Calculated properties

Task: estimate the DFT (PBEsol) result for AgNa$_{3}$Br$_{3}$I (space group Pm$\bar{3}$m) (remark: doubtful: the cell and its end members may not have kept one structure).
Answer: energy of mixing from Na4Br3I and Ag4Br3I in the Pm-3m structure 33.68 meV/atom